First-principles data

When CH₃O on Rh(211) in the presence of preadsorbed EtCp (1.7 ligands/nm²) (in-plane cell area 1.78 nm²) is calculated with rev-vdW-DF2, the minimum adsorbate–surface O–Rh distance is 2.07 Å, the max. C-H bond length (adsorbate) is 1.11 Å and the carbon–oxygen bond length in the adsorbate is 1.43 Å.